DFT results

Co2Pt2Cu3 (C2/m) (+1.5% biaxial strain in the (001) plane, other dimensions held) was studied in MACE-MPA-0 (machine-learned potential), where its energy relative to the unstrained cell equals 7.042 meV/atom and its mean in-plane stress, positive in tension equals 5.522 GPa.

In3AlGaPAs4 (C2) (-4.5% biaxial strain in the (100) plane, other dimensions held) was studied in DFT (r2SCAN), where its energy relative to the unstrained cell equals 53.75 meV/atom and its mean in-plane stress, positive in tension equals -8.209 GPa.

PbTi3O7 (P2_1/m) (-1% uniaxial strain along [100]) was studied in DFT (r2SCAN), where its energy relative to the unstrained cell equals 0.804 meV/atom and its uniaxial stress, positive in tension equals -1.901 GPa.

Within MACE-MPA-0 (machine-learned potential), MgSc2N (P6_3/mmc) (+3% biaxial strain in the (0001) plane, other dimensions held) is found to have an energy relative to the unstrained cell of 19.53 meV/atom and a mean in-plane stress, positive in tension of 5.519 GPa.

MgZnSe2 (R3m) (+2.4% biaxial strain in the (10-10) plane) was studied in PET-MAD-S 1.6+D3(BJ) (machine-learned potential), where its energy relative to the unstrained cell equals 7.968 meV/atom and its mean in-plane stress, positive in tension equals 2.195 GPa.

Within DFT (LDA), tetragonal perovskite SrHfO3 (+1.5% uniaxial strain along [110]) is found to have an energy relative to the unstrained cell of 2.664 meV/atom and a uniaxial stress, positive in tension of 4.298 GPa.

Within DFT (r2SCAN), Ruddlesden-Popper Sr2TiO4 (+3% shear strain between [110] and [001]) is found to have an energy relative to the unstrained cell of 2.793 meV/atom and a shear stress of 2.183 GPa.

Within MACE-MPA-0 (machine-learned potential), Mg2ZnHgSe4 (Cm) (+1% uniaxial strain along [100]) is found to have an energy relative to the unstrained cell of 0.525 meV/atom and a uniaxial stress, positive in tension of 0.620 GPa.

CB4Cl6O (R3m) (+3% shear strain between [11-20] and [0001]) was studied in DFT (LDA), where its energy relative to the unstrained cell equals 0.212 meV/atom and its shear stress equals 0.117 GPa.

Ta2Nb2VC5 (R3m) (+0.75% biaxial strain in the (0001) plane) was studied in MACE-MPA-0 (machine-learned potential), where its energy relative to the unstrained cell equals 2.224 meV/atom and its mean in-plane stress, positive in tension equals 4.321 GPa.

MoFe2Pt3 (P4/mmm) (-2.4% biaxial strain in the (001) plane, other dimensions held) was studied in DFT-PBEsol (remark: doubtful), where its energy relative to the unstrained cell equals 30.87 meV/atom.

Within PET-OMAD-S (machine-learned potential), Sc3Zn4Si4 (Immm) (-3.6% uniaxial strain along [010], other dimensions held) is found to have an energy relative to the unstrained cell of 10.10 meV/atom and a uniaxial stress, positive in tension of -5.888 GPa.

Within PET-OMat-S (machine-learned potential), CdAl4SbAs3Se (Pm) (+0.75% biaxial strain in the (100) plane) is found to have an energy relative to the unstrained cell of 1.097 meV/atom and a mean in-plane stress, positive in tension of 0.900 GPa.

An isolated sheet of Sn2GeSe6 (-0.5% biaxial strain in its plane) was studied in PBEsol+D3(BJ), where its energy relative to the unstrained cell equals 0.616 meV/atom and its mean in-plane stress, positive in tension equals -0.471 N/m.

Ti4SnS10 (C2/m) (+3.6% biaxial strain in the (001) plane) was studied in rev-vdW-DF2, where its energy relative to the unstrained cell equals 13.03 meV/atom and its mean in-plane stress, positive in tension equals 2.850 GPa.

LaTeO (Cmce) (+0.5% biaxial strain in the (001) plane) was studied in SevenNet-l3i5 (machine-learned potential), where its energy relative to the unstrained cell equals 0.413 meV/atom and its mean in-plane stress, positive in tension equals 0.556 GPa.